Task: estimate the an optimally tuned hybrid (PBE-based) result for BaS2 (barium disulfide) (I4/mcm, No. 140).
Answer: tuned share of exact exchange at short range 31.6 % and spread of the Wannier function that it's tuned on 2.38 Å²

Task: estimate the a hydrogen-like model (on r2SCAN's band mass) result for N on C's site in T2-MgAl2C2 (P-3m1) (remark: a hydrogen-like estimate).
Answer: defect's donor level, below the conduction-band bottom 0.01 eV and defect's deepest level, from the nearer band edge 0.01 eV

Q: What does r2SCAN meta-GGA give for TiW2 (P-3m1) (remark: the magnetic order is undecided)?
A: The largest atomic moment is 0.31 μB, the magnetisation is 0.00 T, the size of the spin polarisation at Fermi level is 0.00 % and the lead of parallel spins over the best other order is -1 meV per magnetic atom.

Q: What does r2SCAN+rVV10 give for ZnPt4La2Si3 (P-4m2, No. 115)?
A: The volume is 18 Å³ per atom.